Simulation summary

Pb4S2SeTe in R3m (R3m order with 20% unlike pairs) was studied in DFT-PBEsol, where its total energy with respect to the R-3m configuration with 40% unlike-atom pairs equals 0.147 meV/atom.